Calculated properties

| Crystal | Space group | Theory | Remark | Result |
|---|---|---|---|---|
| La₂HfSe₅ | Pnma, #62 | DFT-r2SCAN | - | electron Fröhlich parameter α_e 1.33; electron polaron binding energy 30 meV; e⁻ polaron eff. mass 0.93 m_0; hole Fröhlich coupling constant 1.06; binding energy of the hole polaron 24 meV; hole polaron effective mass 0.52 m_0 |
| ordered CuAlTe₀.₅S₁.₅ | C2, #5 | r2SCAN+SOC | - | intrinsic thermopower along the most conductive direction at 900 K -622 μV/K; thermoelectric power of the undoped crystal along its second-best conducting axis at 900 K -673 μV/K; 900 K undoped thermopower along the axis of third-highest σ -753 μV/K |
| AgF | Pm-3m | r2SCAN+SOC | The undoped crystal's own electrons and holes change the coefficient by 10 μV/K or more up to 10²¹ per cm³ at 300 K, up to 10²¹ at 600 K and up to 10²¹ at 900 K, and the second set's often at heavier doping and lower temperature too. Those values, of which some even have their sign reversed, hang on the overlap, and on giving electrons and holes the same relaxation time. r2SCAN can close a real gap. HSE06 gives these bands a gap of 1.18 eV | σ/τ (undoped, 300 K) 4.7 ×10¹⁸ per Ω m s; σ/τ (undoped, 600 K) 9.1 ×10¹⁸ per Ω m s; σ/τ (undoped, 900 K) 15 ×10¹⁸ per Ω m s |
| CaTi2O5 | Pbam | DFT-r2SCAN | - | root-mean-square displacement of Ca along one axis at 298 K 0.084 angstrom; root-mean-square displacement of Ti along one axis at 298 K 0.067 angstrom; root-mean-square displacement of O along one axis at 298 K 0.082 angstrom |